compound; space group; case; theory; remark; specific surface energy [J/m2]; measured
Nb12Li11O36; P1, #1; (001) slab; r2SCAN meta-GGA; perhaps lowered by a distortion; 1.04; -
Sr2HfTe4; Pbam; (201) surface; r2SCAN+rVV10; -; 0.43; -
PdCaSi3; I4mm, #107; (100) slab; r2SCAN meta-GGA; -; 0.88; -
Pb3As4O9; R3m, #160; (10-11) slab; r2SCAN meta-GGA; may be polar; 0.38; -
BiLa9P6S2; P2/m, #10; (103) slab; r2SCAN meta-GGA; -; 0.64; -
Ru6Nb2B; Fm-3m, #225; (331) slab; r2SCAN meta-GGA; -; 2.96; -
Fe3ReV6; R-3m, #166; (0001) slab; r2SCAN meta-GGA; -; 2.66; -
ZnCo; C222_1, #20; (021) slab; r2SCAN meta-GGA; -; 1.73; -
Zn3Au2; I4/mmm, #139; (211) slab; r2SCAN meta-GGA; -; 0.82; -
trirutile-type magnesium ditantalate; -; (100) slab; r2SCAN+rVV10; -; 1.53; -
Ta4NbRe3; P4/mmm; (104) surface; DFT (PBEsol); -; 3.16; -
PbZn6Nd2Ge2; Amm2, #38; (140) slab; r2SCAN meta-GGA; -; 0.92; -
Ta3SiO6; R-3m, #166; (0001) slab; r2SCAN meta-GGA; -; 1.27; -
Mg3K6As4S13; R3c, #161; (10-10) slab; r2SCAN meta-GGA; may be polar; 0.43; -
Mn3Ni2Cu; P-3m1; (10-13) surface; r2SCAN meta-GGA; -; 1.87; -
ThY2Si12O4; R-3m, #166; (0001) slab; r2SCAN meta-GGA; -; 0.94; -
Mg3InP3; R3m; (11-20) surface; r2SCAN meta-GGA; -; 0.71; -
coesite (silicon(IV) oxide); -; (010) slab; r2SCAN meta-GGA; may be polar; 2.57; SiO2 (amorphous): mean surface energy 0.27 J/m² (surface enthalpy)
GaLiGeSe4; I-4, #82; (112) slab; r2SCAN+rVV10; -; 0.66; -
γ-Nb4N3; I4/mmm; (100) surface; r2SCAN meta-GGA; -; 1.76; -
Pt2Er Laves phase; -; (211) slab; r2SCAN meta-GGA; -; 1.70; -
Hf2As3; P4/nmm, #129; (001) slab; r2SCAN+rVV10; -; 0.92; -
BeAl2Se4; Fd-3m; (210) surface; DFT (PBEsol); -; 0.54; -
Sc2SeS2; Immm, #71; (011) slab; r2SCAN meta-GGA; -; 0.41; -